amorphous In-Ga oxide (In:Ga = 3:1), O atom (neighbours Ga at 1.85 Å (which has 4 O), In at 2.16 Å (5 O), In at 2.24 Å (3 O); 3.08 Å from the defect) at an O vacancy (charge 0; the missing O was bonded to 3 In; nearest metals In at 1.6 Å, In at 2.2 Å, In at 2.6 Å, In at 2.8 Å and Ga at 3.0 Å)
functional: r2SCAN
remark: not checked against measurements; a learned potential made the glass; with the core hole its sign may differ
O 1s binding energy shift without final-state effects, relative to the O average in the defect-free film: 0.31 eV
initial-state contribution to the O 1s binding energy shift, referenced to the same atom with no defect present: -0.29 eV

a-InZnO (In:Zn = 5:1), O atom (bonded to 3 In and 1 Zn; 2.80 Å from the defect) at an O vacancy holding two H (charge 0; as two H on metals; the missing O was bonded to 3 In; nearest metals In at 2.0 Å, In at 2.3 Å, In at 2.5 Å, Zn at 2.9 Å and In at 3.4 Å)
functional: r2SCAN
remark: not checked against measurements; a learned potential made the glass; with the core hole its sign may differ
O 1s binding energy shift without final-state effects, relative to the O average in the defect-free film: -0.08 eV
initial-state contribution to the O 1s binding energy shift, referenced to the same atom with no defect present: 0.14 eV

amorphous In-Zn oxide (In:Zn = 1:2), O atom (bonded to 1 In and 3 Zn; 2.63 Å from the defect) at an O vacancy with one H 2.9 Å away (charge -1; as H on metal; the missing O was bonded to 4 Zn; the metals nearest to the vacant site are Zn at 1.5 Å, Zn at 1.6 Å, Zn at 1.8 Å, Zn at 2.3 Å and Zn at 3.2 Å)
functional: r2SCAN
remark: not checked against measurements; a learned potential made the glass; it may ionize in a larger cell; metals trap two of the electrons, and in HSE06 such forms are almost never as stable as charge +1; without the cell's charged background, about 0.2 eV higher per unit of positive charge; with the core hole its sign may differ
O 1s binding energy shift without final-state effects, relative to the O average in the defect-free film: -0.05 eV
initial-state contribution to the O 1s binding energy shift, referenced to the same atom with no defect present: -0.07 eV

a-InGaO (In:Ga = 1:1), O atom (bonded to 2 In and 1 Ga; 2.59 Å from the defect) at an O vacancy holding one H (charge -1; as H on metal; the missing O was bonded to 2 In and 2 Ga; nearest metals Ga at 1.9 Å, In at 2.1 Å, In at 2.2 Å, Ga at 2.3 Å and Ga at 3.6 Å)
functional: r2SCAN
remark: not checked against measurements; a learned potential made the glass; metals trap two of the electrons, and in HSE06 such forms are almost never as stable as charge +1; without the cell's charged background, about 0.2 eV higher per unit of positive charge; with the core hole its sign may differ
O 1s binding energy shift without final-state effects, relative to the O average in the defect-free film: -0.56 eV
initial-state contribution to the O 1s binding energy shift, referenced to the same atom with no defect present: -0.10 eV

amorphous Ga-Zn oxide (Ga:Zn = 5:1), O atom (bonded to 3 Ga; 3.65 Å from the defect) at an O vacancy holding two H (charge +2; as one H on metal and a hydroxyl; the missing O was bonded to 3 Ga; nearest metals Ga at 1.6 Å, Ga at 2.6 Å, Ga at 3.0 Å, Ga at 3.3 Å and Ga at 3.3 Å)
functional: r2SCAN
remark: not checked against measurements; a learned potential made the glass; without the cell's charged background, about 0.2 eV higher per unit of positive charge; with the core hole its sign may differ
O 1s binding energy shift without final-state effects, relative to the O average in the defect-free film: -0.09 eV
initial-state contribution to the O 1s binding energy shift, referenced to the same atom with no defect present: 0.00 eV

In-Ga-Zn oxide (amorphous, 2:1:3 metal atomic ratio), O atom (bonded to 2 In and 2 Zn; 3.66 Å from the defect) at an O vacancy (charge +2; the missing O was bonded to 3 In and 1 Ga; nearest metals In at 2.2 Å, In at 2.3 Å, In at 2.5 Å, Ga at 2.6 Å and Ga at 3.1 Å)
functional: r2SCAN
remark: not checked against measurements; a learned potential made the glass; without the cell's charged background, about 0.2 eV higher per unit of positive charge; with the core hole its sign may differ
O 1s binding energy shift without final-state effects, relative to the O average in the defect-free film: -0.09 eV
initial-state contribution to the O 1s binding energy shift, referenced to the same atom with no defect present: 0.23 eV

In-Ga-Zn oxide (amorphous, 1:4:1 metal atomic ratio), O atom (bonded to 1 In, 1 Ga and 1 Zn; 3.11 Å from the defect) at an O vacancy holding one H (charge +1; as H on metal; the missing O was bonded to 1 In, 1 Ga and 2 Zn; nearest metals Zn at 1.9 Å, Zn at 1.9 Å, In at 2.2 Å, Ga at 2.5 Å and Ga at 3.6 Å)
functional: r2SCAN
remark: not checked against measurements; a learned potential made the glass; without the cell's charged background, about 0.2 eV higher per unit of positive charge; with the core hole its sign may differ
O 1s binding energy shift without final-state effects, relative to the O average in the defect-free film: -0.15 eV
initial-state contribution to the O 1s binding energy shift, referenced to the same atom with no defect present: 0.19 eV

a-InGaO (In:Ga = 2:1), O atom (neighbours Ga at 1.96 Å (which has 5 O), In at 2.08 Å (6 O), In at 2.08 Å (5 O); 2.61 Å from the defect) at an O vacancy holding one H (charge +1; as H on metal; the missing O was bonded to 4 In; nearest metals In at 2.2 Å, In at 2.2 Å, In at 2.4 Å, In at 2.6 Å and In at 3.6 Å)
functional: r2SCAN
remark: not checked against measurements; a learned potential made the glass; without the cell's charged background, about 0.2 eV higher per unit of positive charge; with the core hole its sign may differ
O 1s binding energy shift without final-state effects, relative to the O average in the defect-free film: -0.45 eV
initial-state contribution to the O 1s binding energy shift, referenced to the same atom with no defect present: 0.33 eV

In-Ga-Zn oxide (amorphous, 3:1:1 metal atomic ratio), O atom (bonded to 4 In; 2.93 Å from the defect) at an O vacancy with one H 2.1 Å away (charge -1; as H on metal; the missing O was bonded to 1 In and 3 Zn; the metals nearest to the vacant site are Zn at 1.6 Å, Zn at 1.9 Å, In at 2.0 Å, Zn at 2.7 Å and Zn at 3.3 Å)
functional: r2SCAN
remark: not checked against measurements; a learned potential made the glass; it may ionize in a larger cell; metals trap two of the electrons, and in HSE06 such forms are almost never as stable as charge +1; without the cell's charged background, about 0.2 eV higher per unit of positive charge; with the core hole its sign may differ
O 1s binding energy shift without final-state effects, relative to the O average in the defect-free film: 0.01 eV
initial-state contribution to the O 1s binding energy shift, referenced to the same atom with no defect present: -0.15 eV

In-Ga-Zn oxide (amorphous, 4:1:1 metal atomic ratio), O atom (bonded to 3 In and 1 Zn; 2.67 Å from the defect) at interstitial H (charge +1; as a hydroxyl; nearest metals Zn at 2.4 Å, Ga at 2.5 Å, In at 2.6 Å, In at 2.8 Å and In at 2.9 Å)
functional: r2SCAN
remark: not checked against measurements; a learned potential made the glass; without the cell's charged background, about 0.2 eV higher per unit of positive charge; with the core hole its sign may differ
O 1s binding energy shift without final-state effects, relative to the O average in the defect-free film: 0.02 eV
initial-state contribution to the O 1s binding energy shift, referenced to the same atom with no defect present: -0.01 eV

a-GaZnO (Ga:Zn = 2:1), O atom (bonded to 2 Ga and 1 Zn; 3.87 Å from the defect) at an O vacancy with one H 2.6 Å away (charge -1; as H on metal; the missing O was bonded to 3 Ga; the metals nearest to the vacant site are Ga at 1.4 Å, Ga at 1.6 Å, Ga at 2.2 Å, Ga at 3.4 Å and Zn at 3.4 Å)
functional: r2SCAN
remark: not checked against measurements; a learned potential made the glass; metals trap two of the electrons; without the cell's charged background, about 0.2 eV higher per unit of positive charge; with the core hole its sign may differ
O 1s binding energy shift without final-state effects, relative to the O average in the defect-free film: -0.05 eV
initial-state contribution to the O 1s binding energy shift, referenced to the same atom with no defect present: -0.17 eV

a-InGaO (In:Ga = 1:5), O atom (bonded to 3 Ga; 3.88 Å from the defect) at interstitial H (charge +1; as a hydroxyl; nearest metals Ga at 2.2 Å, Ga at 2.5 Å, In at 2.6 Å, Ga at 2.8 Å and Ga at 3.0 Å)
functional: r2SCAN
remark: not checked against measurements; a learned potential made the glass; without the cell's charged background, about 0.2 eV higher per unit of positive charge; with the core hole its sign may differ
O 1s binding energy shift without final-state effects, relative to the O average in the defect-free film: 0.20 eV
initial-state contribution to the O 1s binding energy shift, referenced to the same atom with no defect present: 0.04 eV

a-GaZnO (Ga:Zn = 1:5), O atom (bonded to 3 Zn; 3.52 Å from the defect) at an O vacancy holding two H (charge +2; as one H on metal and a hydroxyl; the missing O was bonded to 4 Zn; nearest metals Zn at 1.9 Å, Zn at 1.9 Å, Zn at 2.3 Å, Zn at 2.9 Å and Zn at 3.1 Å)
functional: r2SCAN
remark: not checked against measurements; a learned potential made the glass; without the cell's charged background, about 0.2 eV higher per unit of positive charge; with the core hole its sign may differ
O 1s binding energy shift without final-state effects, relative to the O average in the defect-free film: -0.12 eV
initial-state contribution to the O 1s binding energy shift, referenced to the same atom with no defect present: 0.36 eV

In-Ga-Zn oxide (amorphous, 2:3:1 metal atomic ratio), O atom (bonded to 2 In and 1 Ga; to 3 In and 1 Ga without the defect; 3.18 Å from the defect) at interstitial H (charge -1; as a hydroxyl; nearest metals In at 2.6 Å, In at 2.7 Å, In at 2.7 Å, In at 2.8 Å and In at 2.9 Å)
functional: r2SCAN
remark: not checked against measurements; a learned potential made the glass; it may ionize in a larger cell; metals trap two of the electrons, and in HSE06 such forms are almost never as stable as charge +1; includes a lasting rearrangement of the glass; without the cell's charged background, about 0.2 eV higher per unit of positive charge; with the core hole its sign may differ
O 1s binding energy shift without final-state effects, relative to the O average in the defect-free film: -0.48 eV
initial-state contribution to the O 1s binding energy shift, referenced to the same atom with no defect present: -0.60 eV

amorphous In-Ga-Zn oxide (In:Ga:Zn = 1:2:1), O atom (bonded to 1 In, 1 Ga and 1 Zn; 3.92 Å from the defect) at an O vacancy with one H 3.9 Å away (charge -1; as H on metal; the missing O was bonded to 1 In and 2 Ga; the metals nearest to the vacant site are In at 1.4 Å, Ga at 1.7 Å, Zn at 2.2 Å, Ga at 2.8 Å and Zn at 3.6 Å)
functional: r2SCAN
remark: not checked against measurements; a learned potential made the glass; metals trap two of the electrons, and in HSE06 such forms are almost never as stable as charge +1; without the cell's charged background, about 0.2 eV higher per unit of positive charge; with the core hole its sign may differ
O 1s binding energy shift without final-state effects, relative to the O average in the defect-free film: -0.17 eV
initial-state contribution to the O 1s binding energy shift, referenced to the same atom with no defect present: -0.16 eV

a-InGaO (In:Ga = 1:2), O atom (bonded to 3 In and 1 Ga; 2.80 Å from the defect) at an O vacancy (charge 0; the missing O was bonded to 2 Ga; nearest metals Ga at 1.6 Å, Ga at 1.7 Å, Ga at 2.6 Å, In at 3.3 Å and In at 3.5 Å)
functional: r2SCAN
remark: not checked against measurements; a learned potential made the glass; with the core hole its sign may differ
O 1s binding energy shift without final-state effects, relative to the O average in the defect-free film: 0.61 eV
initial-state contribution to the O 1s binding energy shift, referenced to the same atom with no defect present: 0.03 eV